Calculated properties

HfTi3Si8 in C222 | PET-OMat-S (machine-learned potential) | bulk modulus: 135 GPa
TaMoN2 in P-6 | DFT-PBEsol | bulk modulus: 319 GPa
Al10InGaN12 in C2/m | SevenNet-l3i5 (machine-learned potential) | bulk modulus: 245 GPa
ordered KCl0.6Br0.4 in C2/m | PET-OMat-S (machine-learned potential) | bulk modulus: 15 GPa
TaW2CN2 in Amm2 | DFT-PBE | bulk modulus: 365 GPa
CdHgBeZnS4 in Cm | PET-OMat-S+D3(BJ) (machine-learned potential) | bulk modulus: 67 GPa
MoSeTe in P63mc | DFT (LDA) | bulk modulus: 50 GPa
vacancy-ordered double perovskite cesium chlorostannate | DFT (r2SCAN) | bulk modulus: 12 GPa
ordered ZnS0.4Se0.4Te0.2 in Imm2 | MACE-MPA-0 (machine-learned potential) | bulk modulus: 56 GPa
Hf4AgZnAl4Ga2 in P-1 | PET-OMAD-S (machine-learned potential) | bulk modulus: 117 GPa
YScTa2O8 in P2 | DFT-PBEsol | bulk modulus: 133 GPa
MgInGaSnN4 in Pm | MACE-MPA-0 (machine-learned potential) | bulk modulus: 125 GPa